Calculated properties

With HSE06, on the structure from r²SCAN+U, of the electrons alone, at long wavelengths, we obtain for Fe-langasite Ba<sub>3</sub>Fe<sub>3</sub>SbSi<sub>2</sub>O<sub>14</sub> a refractive index of 1.851 and a birefringence of 0.043. With r²SCAN, of the electrons alone, at long wavelengths, we obtain for Ca<sub>4</sub>Bi<sub>2</sub>O [I4/mmm] a refractive index of 2.948 and a birefringence of 0.129. With PBE0, of the electrons alone, at long wavelengths, we obtain for MgAl2O4 spinel [Fd-3m] a refractive index of 1.692 and a birefringence of 0.000. In the lab, MgAl2O4 (Fd-3m) shows a refractive index of 1.72 (spinel, visible light). Calculations on Zn<sub>4</sub>Te<sub>3</sub>S [Pmn2<sub>1</sub>] with r²SCAN, of the electrons alone, at long wavelengths yield a refractive index of 2.683 and a birefringence of 0.029.